Calculated properties

| Compound | Symmetry | Case | Theory | Result |
|---|---|---|---|---|
| Au5Ag | P4/mmm | neutral gold vacancy (site 3 of 3), simulation box of 24 atoms | DFT (PBEsol) | density of states within about 0.4 eV of the Fermi level 0.304 states/eV per atom |
| ordered Sn0.5Si0.25Ge0.25 | P63mc | - | DFT (PBEsol) | density of states within about 0.4 eV of the Fermi level 0.062 states/eV per atom; energy of mixing from SnGe and SnSi in the P63/mmc structure 4.778 meV/atom |